First-principles data

| Formula | Space group | Functional | Calculated energy gap [eV] | experiment |
|---|---|---|---|---|
| InZnGaO<sub>4</sub> | R3m | LDA | 1.25 | InZnGaO4 (R-3m): band gap 3.5 eV (single crystal) |